formula & space group & functional & calculated bandgap energy [eV] \\
\hline
tetragonal MgScSn$_6$ & P4/mmm, #123 & HSE06 & 0.00 \\